DFT results

compound; symmetry; case; functional; ΔE_sub [eV]
tetragonal WSi2; I4/mmm; Ge substituting for Si, 1 in 18; PET-OMat-S (machine-learned potential); 0.74
lutetium orthotantalate; P2/c, No. 13; Sc_Lu defect, substitution level 1/4; PET-OMat-S (machine-learned potential); 0.70